First-principles data

compound; space group; case; functional; remark; result
CaLaCuSe2Te; Cmcm; As substituting for Te, 1 in 6; MS-B86bl; doubtful: it includes the strain energy of another functional's geometry; substitution energy 1.32 eV
Mg2CeSi2; P4/mmm, tetragonal; -; DFT (PBEsol); -; "spin polarisation near the Fermi level 30.87 %; largest spin moment on one atom 0.368 μB"
Pt2Cu5Ge; Pbam; neutral Ge vacancy, 32-atom cell, from the pure elements; PET-MAD-S 1.6 (machine-learned potential); -; formation energy 1.16 eV
PdSn; P63/mmc; (11-20) surface, 8.1 Å film; DFT (PBEsol); -; work function 4.47 eV